Simulation summary

optB88-vdW predicts that rhombohedral ZrMoS4 (R3m) has a ΔEf of -1.27 eV/atom. r2SCAN gives trigonal Co2In3 (P-3m1) a ΔEf of 0.10 eV/atom. r2SCAN gives rhombohedral CaAgZn2 (R3m) a ΔEf of -0.21 eV/atom. PET-OMat-S (machine-learned potential) gives ZnGa7 (Fm-3m) a ΔEf of 0.04 eV/atom.